Calculations on Au8Ga2Sb in C2/m, monoclinic with r²SCAN yield a density of states within about 0.4 eV of the Fermi level of 0.281 states/eV per atom.